First-principles data

Lu-doped polar orthorhombic HfO$_{2}$ (Pca2₁) with Lu on 6.25% of cation sites and charge-compensating vacancies on 1.56% of O sites, stress-free, one quasi-random Hf30Lu2O63 cell by r2SCAN+rVV10 => mean strain-clamped static permittivity, electronic plus ionic 20.7, ε$_{11}$^S (static, a = long axis) 18.5, clamped static relative permittivity along b 22.1, static relative permittivity ε$_{r}$ along the polar c-axis at constant strain 21.6
tetragonal (P42/nmc) phase of Hf$_{0.75}$Zr$_{0.25}$O$_{2}$ doped with Ga on 6.25% of cation sites, with 1.56% of the O sites vacant for charge compensation, stress-free, one quasi-random Hf23Zr7Ga2O63 cell by PBEsol (remark: the same calculation in r2SCAN+rVV10 missed its lab check; the tetragonal cell is distorted, and is tetragonal only on average; the cell is held, and may deform if free; functionals disagree widely; the atoms moved further after the cell was relaxed, which leaves some stress) => mean strain-clamped static permittivity, electronic plus ionic 31.2, lowest principal static dielectric constant at constant strain 20.5, intermediate principal low-frequency dielectric constant at constant strain, ionic plus electronic 31.4, largest principal static dielectric constant at fixed strain 41.6
Y-doped monoclinic ZrO$_{2}$ (P21/c) with 6.25% of cation sites doped, charge-compensating O vacancies on 1.56% of O sites and uncompensated O vacancies on a further 3.12%, stress-free, one quasi-random Zr30Y2O61 cell by LDA (remark: not checked against measurements) => mean strain-clamped static permittivity, electronic plus ionic 19.6, average high-frequency dielectric constant ε$_{∞}$ 5.79, lowest principal static dielectric constant at constant strain 16.3, intermediate principal low-frequency dielectric constant at constant strain, ionic plus electronic 20.2, largest principal static dielectric constant at fixed strain 22.3
HfO$_{2}$:Ce (Pca2₁, Ce on 25% of cation sites), stress-free, one quasi-random Hf24Ce8O64 cell by PBEsol => mean strain-clamped static permittivity, electronic plus ionic 28.6, ε$_{11}$^S (static, a = long axis) 24.4, clamped static relative permittivity along b 29.3, static relative permittivity ε$_{r}$ along the polar c-axis at constant strain 32.1
polar o-ZrO$_{2}$ co-doped with cation-site Gd (12.5%) and anion-site F (6.25%), stress-free, one quasi-random Zr28Gd4O60F4 cell by LDA => mean strain-clamped static permittivity, electronic plus ionic 23.8, ε$_{11}$^S (static, a = long axis) 20.6, clamped static relative permittivity along b 25.2, static relative permittivity ε$_{r}$ along the polar c-axis at constant strain 25.7
rutile TiO2, (100) film strained 50% of the way to the lattice of RhO2, space group Pnn2, the ideal rutile cell's axes, single domain at 0 K and fixed strain by r2SCAN+rVV10 with PBEsol's Born charges and ε∞ (remark: this method missed its lab check; functionals disagree on whether it's polar; the cell is polar, so this may be a frozen ferroelectric's response; undoped rutile TiO2 comes out much too soft) => average total (electronic + ionic) dielectric constant 485, static relative permittivity along the film normal 363, static dielectric constant along a 363, static dielectric tensor component ε$_{bb}$ 310, c-axis static dielectric constant 780
Ruddlesden-Popper Sr3Ti2O7 with 1 Pb for Sr in 2 formula units, stress-free, space group P1, the ideal Ruddlesden-Popper cell's axes a ≤ b, single domain at 0 K and fixed strain by r2SCAN+rVV10 with PBEsol's Born charges and ε∞ (remark: this method missed its lab check; the cell is polar, so this may be a frozen ferroelectric's response) => average total (electronic + ionic) dielectric constant 118, static dielectric constant along a 187, static dielectric tensor component ε$_{bb}$ 123, c-axis static dielectric constant 43.7
ZrO$_{2}$ in the polar orthorhombic Pca2₁ phase with Y on 12.5% of the cation sublattice, layered by filling adjacent cation planes ⊥ b in turn, and charge-compensating vacancies on 3.12% of O sites, stress-free, Zr28Y4O62 cell by PBEsol (remark: the polar phase is strongly distorted) => mean strain-clamped static permittivity, electronic plus ionic 29.2, average high-frequency dielectric constant ε$_{∞}$ 5.31, ε$_{11}$^S (static, a = long axis) 23.6, clamped static relative permittivity along b 29.2, static relative permittivity ε$_{r}$ along the polar c-axis at constant strain 34.7
tetragonal polymorph of ZrO$_{2}$ (P42/nmc) with tellurium replacing 3.12% of the host cations, stress-free, one quasi-random Zr31TeO64 cell by PBEsol (remark: the same calculation in r2SCAN+rVV10 missed its lab check) => mean strain-clamped static permittivity, electronic plus ionic 53.3, lowest principal static dielectric constant at constant strain 21.6, intermediate principal low-frequency dielectric constant at constant strain, ionic plus electronic 66.3, largest principal static dielectric constant at fixed strain 72.1
rutile TiO2, (110) film at -2% biaxial strain, space group Imma, the ideal rutile cell's axes a ≤ b, single domain at 0 K and fixed strain by LDA (remark: the same calculation in r2SCAN+rVV10 missed its lab check; undoped rutile TiO2 comes out much too soft) => average total (electronic + ionic) dielectric constant 110, static relative permittivity along the film normal 132, static dielectric constant along a 95.1, static dielectric tensor component ε$_{bb}$ 95.1, c-axis static dielectric constant 141
Hf$_{0.5}$Zr$_{0.5}$O$_{2}$ in the monoclinic P21/c structure, cation sublattice 12.5% occupied by P and 3.12% vacant to compensate the dopant charge, stress-free, one quasi-random Zr14Hf13P4O64 cell by PBEsol => mean strain-clamped static permittivity, electronic plus ionic 20.2, lowest principal static dielectric constant at constant strain 17.3, intermediate principal low-frequency dielectric constant at constant strain, ionic plus electronic 19.8, largest principal static dielectric constant at fixed strain 23.6
m-phase Hf$_{0.5}$Zr$_{0.5}$O$_{2}$ (P21/c) containing indium at 3.12% and tantalum at 3.12% of all cations, stress-free, one quasi-random Hf15Zr15InTaO64 cell by HSE06 => mean strain-clamped static permittivity, electronic plus ionic 18.3, lowest principal static dielectric constant at constant strain 15.4, intermediate principal low-frequency dielectric constant at constant strain, ionic plus electronic 18.9, largest principal static dielectric constant at fixed strain 20.7